Crystal  Case  Theory  Remark  ΔEf (vs. Al(s), CH4(g), H2O(g), HF(g), H2(g)) [eV]
Al(CH3CH(CH2)CH3)(hfac) adsorbed on Al/Cu-terminated θ-CuAl2(101)  hfac: hexafluoroacetylacetonate  optB88-vdW//rev-vdW-DF2  the same calculation in rev-vdW-DF2 missed its lab check  7.88